Calculated properties

Sn<sub>4</sub>S<sub>5</sub>Te<sub>3</sub> [Cm, no. 8] (+1.5% isotropic strain within the (100) plane) was studied in PBE+D3(BJ), where its lattice constant a equals 25.03 Å, its lattice constant b equals 3.865 Å, its lattice constant c equals 6.716 Å, its density equals 5.357 g/cm³, its mean distance to the nearest neighbour equals 2.698 Å and its shortest distance from S to its first shell of neighbours equals 2.604 Å. MgRuP<sub>2</sub> [R3m, no. 160] (external pressure of 1 GPa) was studied in PBE, where its lattice constant a equals 3.809 Å, its lattice constant c equals 19.65 Å, its density equals 3.780 g/cm³, its mean distance to the nearest neighbour equals 2.312 Å, its shortest distance from P to its first shell of neighbours equals 2.237 Å and its longest distance from P to its first shell of neighbours equals 2.520 Å.